{"formula": "Ni₃PtTi₄Si₄", "sg": "Pm, monoclinic", "case": "(001)-plane biaxial strain: -1.2%", "xc": "r²SCAN", "average volume per atom [A^3/atom]": 13.2}